Within r2SCAN+rVV10, ordered Ta₀.₆Nb₀.₄ in C2/m is found to have an electronic DOS in a window of about ±0.2 eV centered on the Fermi energy of 1.236 states/eV per atom.
barium tellurate in I4₁/a was studied in TPSS (remark: doubtful), where its direction-averaged hole mass mh (harmonic mean) equals 7.369 m_0.
Within PBE, Cl at the Se position (6-fold site) in a sheet of Bi₃Se₄ (sublattice concentration 1/16) is found to have a work function φ of 4.6 eV.
A neutral Se vacancy in ThSbSe in P4/nmm (24-atom cell) was studied in LDA, where its electronic DOS in a window of about ±0.4 eV centered on the Fermi energy equals 0.645 states/eV per atom.
Within PBE, Se at the Cl position (site 2 of 3) in ordered K₀.₈Na₀.₂Cl in R3̄m (sublattice concentration 1/15) is found to have a net magnetic moment of the simulation cell (spin only) of 1 μB and a maximum spin magnetic moment on a single atom of 0.497 μB.
S at the Se position (6-fold site) in Ge₃Sc₂Se₃Te₃ in P1̄ (sublattice concentration 1/9) was studied in MACE-MPA-0 (machine-learned potential), where its substitution energy equals 0.0 eV.
ordered In₀.₅Ga₀.₅Sb in P3m1 was studied in PET-OMAD-S (machine-learned potential), where its Hill-averaged shear modulus GH equals 21.20 GPa, its E_VRH equals 54.78 GPa, its c11 equals 71.68 GPa, its c12 equals 32.04 GPa, its c13 equals 24.40 GPa and its c33 equals 90.07 GPa.
Within PBE, a neutral Li-on-Nb antisite (site 2 of 2) in NaLiNb2O6 in R3 (40-atom cell) is found to have a mean outward relaxation of the nearest neighbours around the defect of 0.038 Å and a largest displacement of a host atom of 0.335 Å.